With PBEsol on HSE06 geometries, we obtain for Sr on Zr's site next to Ta on Zr's site in monoclinic ZrO2 (P21/c) (charge 0, spin 1/2, about C1 symmetry, nucleus: Zr with 7 O at 1.98 to 2.47 Å, 2.1 Å from the atom with the most spin) (remark: this charge is never the stable one; the isotropic part lacks core polarization) a Zr-91 spin-dipolar hyperfine constant A_dip (A∥ = A_iso + 2A_dip) of -1.25 MHz.